Simulation summary

Within a mean-field microkinetic model on r²SCAN+rVV10//rev-vdW-DF2 (worse than guessing on published processes), thermal ALD of Rh on Rh(100) from Rh(C2H4)2Cp, then NH3 (doses: 10 Pa for 2 s then 100 Pa for 10 s, with 5 s purges) (remark: this model missed its lab check; the precursor already loosens a ligand as it lands; the model has no sink for the precursor's carbon, so any that stays limits growth; saturation is unsure, as dense layers rebuild the surface; no growth of Rh, with solid C favoured; that may be false, as this functional puts deposition too far uphill) is found to have a net Rh GPC at 100 °C of 0.00 atoms/nm², a net Rh GPC at 200 °C of 0.00 atoms/nm², a net Rh GPC at 300 °C of 0.00 atoms/nm² and a net Rh GPC at 400 °C of 0.047 atoms/nm².